At the r2SCAN+rVV10 level, the reaction Mg-O + HF → Mg-F + H-O of one molecule with one Mg-O bond in amorphous MgSiO3 (at one 1.86 Å bond picked for a low transition state, with the attacked Mg bonded to 5 O, and the leaving O to 1 Si and 1 Mg at an angle of 148° to the bond, before the molecule comes) (remark: a learned potential made the glass) shows a Bader charge on Mg at the site of attack of 1.70 e and a leaving O Bader charge of -1.60 e.
At the r2SCAN+rVV10 level, the reaction Mg-O + H2O → Mg-OH + H-O of one molecule with one Mg-O bond in CaMgSi2O6 glass (at one 2.02 Å bond picked for a low transition state and for a low product, with the attacked Mg bonded to 5 O, and the leaving O to 1 Si, 1 Mg and 1 Ca at angles of 88° and 118° to the bond, in the product) (remark: a learned potential made the glass; other bonds change too; the attacked bond doesn't fully break) shows a Bader charge on Mg at the site of attack of 1.69 e, a leaving O Bader charge of -1.55 e, a Bader charge on the O atom of the molecule of -1.45 e and a net Bader charge on the transferring H of 0.66 e.
At the r2SCAN+rVV10 level, the reaction Mg-O + H2O → Mg-OH + H-O of one molecule with one Mg-O bond in MgAl2O4 glass (at one 2.27 Å bond picked for a low transition state, with the attacked Mg bonded to 5 O, and the leaving O to 2 Al and 2 Mg at angles of 86°, 89° and 127° to the bond, at the transition state) (remark: a learned potential made the glass; other bonds change too) shows a Bader charge on Mg at the site of attack of 1.69 e, a leaving O Bader charge of -1.58 e, a Bader charge on the O atom of the molecule of -1.39 e and a net Bader charge on the transferring H of 0.62 e.